the aqueous equilibrium [Sr(C4H4O6)(H2O)6] ⇌ [Sr(C4H4O6)(OH)(H2O)5]⁻ + H⁺, ligand, in any protonation state: L-tartrate by r2SCAN-D4/SMD//B3LYP-D4 with 12 explicit outer waters (remark: the same calculation in ωB97M-V/SMD missed its lab check; the method's mean absolute error on like measurements is 2.6 log units) => pKa at 25 °C 10.1
near-interface Ge dangling bond with three Ge back-bonds at Al2O3/Ge(001), 0.6 Å into the Ge from interface 2, the lower (001) face of Ge against Al2O3, total charge -1, reaction: Ge-H + H in a bond of the channel → bare Ge + H2 by HISS + transition-state theory with a kT/h prefactor (remark: one path at one site in one model; the bonds that change differ from those named; the products have a lower arrangement; not checked against measurements) => log10 of the zero-point-corrected reverse rate per second (at 125 °C) -2.0, log10 of the zero-point-corrected reverse rate per second (at 400 °C) 4.3
β-trisilicon tetranitride, substitutional Na on the Si site, q = -3 by r2SCAN + T-matrix (remark: not checked against measurements; the defect's scattering is probably a little low; a charged defect's resonance can depend on the cell's size; this method makes the pure crystal's conductivity far too high) => lowest resonant phonon-scattering frequency (sharp or broad, from the scattering phase shifts) 4.1 THz
non-crystalline In–Ga–Zn oxide with [In]:[Ga]:[Zn] = 10:1:1, In atom (with a share of the trapped electrons; neighbours O at 2.15, 2.16, 2.26 and 2.28 Å; nearest metal In at 3.10 Å; 4.09 Å from the defect) at interstitial H (charge -1; as a hydroxyl; nearest metals In at 2.7 Å, In at 2.8 Å, Zn at 2.9 Å, In at 3.2 Å and In at 3.3 Å) by r2SCAN (remark: a learned potential made the glass; it may ionize in a larger cell; metals trap two of the electrons, and in HSE06 such forms are almost never as stable as charge +1) => gain of s electrons in the atom's sphere (relative to the same atom without the defect) 0.10